NbWB(0 0 1) surface (space group No. 63), slab thickness = 7.9 Å | r2SCAN+SOC | WF 3.84 eV
Ca3Al2Ge4 (space group C2/m), (110) surface, 7.7 Å film | PBEsol | WF 3.36 eV
Mg2RuSn(0001) surface (space group No. 194), slab thickness = 8.6 Å | PBEsol | WF 3.28 eV
Hf4O(1 1 0) surface (space group No. 43), slab thickness = 14.9 Å | r2SCAN | WF 3.43 eV
Mn2Ge, (10-10) thin film, slab thickness of about 14 Å | BLYP | WF 3.78 eV
purple plague (AuAl2) (space group Fm-3m), (311) surface, 16.3 Å film | HSE06 | WF 4.63 eV
GaAlAsSb (space group Pmm2), (100) surface, 6.3 Å film | WC (remark: doubtful) | WF 4.65 eV
Fe3Ni5(11-20) surface (space group No. 160), slab thickness = 4.9 Å | N12 | WF 4.03 eV
HfSTe (space group No. 10), two-dimensional structure, 4-layer stack | LDA | WF 5.26 eV
Ni2AgIn2, (11-20) thin film, slab thickness of about 9 Å | BEEF-vdW | WF 4.53 eV
Ni2In3 (space group P-3m1), (11-20) surface, 4.4 Å film | r2SCAN (remark: doubtful: the k-mesh, or the interpolation on it, may be too coarse) | WF 4.34 eV
Zr2PdAl(1 1 0) surface (space group No. 123), slab thickness = 8.5 Å | PBEsol | WF 3.86 eV
Sr2CaMg3, (110) film, about 9 Å thick (on the ordered crystal's own axes), with Y for the outermost Ca | PBEsol | WF 3.10 eV
Rh4Co(1 1 0) surface (space group No. 87), slab thickness = 12.5 Å | EV93 (remark: doubtful) | WF 3.98 eV
EuPtGe(0 0 1) surface (space group No. 198), slab thickness = 9.7 Å | r2SCAN | WF 3.64 eV
La3Co(0 0 1) surface (space group No. 62), slab thickness = 9.7 Å | AM05 | WF 1.52 eV
MoPd5, (10-10) film, about 8 Å thick ({11-20} on the underlying hexagonal axes), with Ag for the outermost Pd | r2SCAN | WF 4.44 eV
Au4Ag3In2, (001) thin film, with a thickness of about 8 Å, orientation given in the ordered crystal's own axes | LDA | WF 4.48 eV
Au3In2Sb (space group Cmcm), (010) surface, 11.1 Å film | HSEsol | WF 4.29 eV
W4Mo4Cr(0 0 1) surface (space group No. 69), slab thickness = 13.2 Å | HSE12s | WF 4.75 eV
HfNiSi3(0 1 0) surface (space group No. 65), slab thickness = 10.1 Å | optPBE-vdW | WF 5.50 eV
ordered ZrZnGa0.5Al0.5, (11-20) thin film, around 8 angstroms thick, outermost aluminum swapped out for tin | AM05 | WF 4.10 eV
Sr2ZnGa2(0 1 0) surface (space group No. 12), slab thickness = 4.7 Å | HSE12 | WF 2.61 eV
Ag4In (space group R-3m), (10-11) surface, 10.3 Å film | r2SCAN | WF 4.02 eV